1. Co(0001) surface, no adsorbates or surface termination groups, reaction MoF6 → MoF5* + F* (dissociative adsorption), 0.84 nm² surface cell: r2SCAN+rVV10 (remark: the saddle covers only a later part of the step) Mo-F distance at the transition state (a bond that the reaction breaks) 2.94 Å, lower bound on the transition state's imaginary frequency 69 cm-1